With PBE, we obtain for AgScSe2 in I41/amd (-1% uniaxial strain along [110]) a calculated energy band gap of 0.29 eV.
With PET-OMat-S (machine-learned potential), we obtain for PbSi7C8 in P3m1 a V/N of 11.4 Å^3/atom.
With PBEsol, we obtain for orthorhombic W$_{2}$MoO$_{9}$ in #65 a calculated energy band gap of 0.26 eV.
Calculations on orthorhombic TiVSi$_{2}$ in #47 with PBE yield a cell parameter a of 3.443 angstrom, a cell parameter along the b axis of 3.771 angstrom, a unit cell dimension c of 4.249 angstrom, a volumetric mass density of 4.664 g/cm3 and an average nearest-neighbor distance of 2.553 angstrom.